Simulation summary

Formula & Space group & Case & Method & Remark & Result \\
\hline
GaIn$_2$As$_2$Sb & No. 156 & neutral $\mathrm{v_{In}}$ defect (site 4 of 4), cell size N$_{atoms}$ = 36 & PBE+D3 & doubtful & net μ$_{spin}$ per cell 0.333 μB; max. atomic spin moment m$_s$ 0.136 μB \\
Hg$_4$TeSO$_8$ & No. 3 & - & r2SCAN+D3(BJ) & - & volume per atom 17.8 A^3/atom \\
In$_2$Te$_2$S & No. 8 & $\mathrm{Si_{In}}$ defect (next to 1 S and 3 Te), site fraction 1/12 & LDA & doubtful: it includes the strain energy of another functional's geometry & ΔE$_{sub}$ 1.25 eV \\
ordered Mg$_{0.8}$Zn$_{0.2}$O(1 0 0) surface & No. 12 & 17.2 Å slab & r2SCAN+rVV10 & - & valence band maximum below the vacuum level 4.43 eV \\